Computed values

- monoclinic RbCu3S2 in C2/m, No. 12, element: Cu, temperature: 600, vacancies: 0: PET-MAD, by classical dynamics (remark: an upper limit) log10 of Cu's tracer diffusion coefficient (or its upper limit) at 600 K in the perfect crystal, in dynamics under a universal potential -7.51 cm²/s, log10 of Cu's ionic conductivity (or its upper limit) at 600 K in the perfect crystal, in dynamics under a universal potential -2.14 S/cm
- hexagonal CuNb2PS2 in P63mc, No. 186, element: Cu, temperature: 600, vacancies: 0: PET-MAD, by classical dynamics (remark: an upper limit) log10 of Cu's tracer diffusion coefficient (or its upper limit) at 600 K in the perfect crystal, in dynamics under a universal potential -6.01 cm²/s